| Formula | Method | Remark | Partial charge on the product's copper atom (Hirshfeld scheme) [e] |
|---|---|---|---|
| gas-phase oxidative addition CuCp + SiH4 → CuH(SiH3)Cp | ωB97X-D3(BJ) | a species has a lower, rearranged form; a species is a high-lying triplet, not what would really form | 0.36 |